{"formula": "tetragonal Hf₃Ru₂Ni", "sg": "I4/mmm", "case": "I4/mmm order with 56% unlike pairs", "xc": "MS0", "electronic density of states near the Fermi level (within about 0.4 eV) [states/eV per atom]": 0.570}
{"formula": "face-centered cubic Zr", "xc": "PBEsol+SOC", "electronic density of states near the Fermi level (within about 0.4 eV) [states/eV per atom]": 1.428}
{"formula": "triclinic C₁₂H₁₀AgN₁₂", "sg": "P1̄", "xc": "HSE06+D3(BJ)", "electronic density of states near the Fermi level (within about 0.4 eV) [states/eV per atom]": 0.079}
{"formula": "BaFePtP2", "sg": "F222", "case": "-3% uniaxial strain along [110]", "xc": "DFT (PBEsol)", "electronic density of states near the Fermi level (within about 0.4 eV) [states/eV per atom]": 0.674, "maximum local spin moment [Bohr magnetons]": 0.000, "energy relative to the unstrained structure [meV/atom]": 1.046, "uniaxial stress (tension positive) [GPa]": -1.223}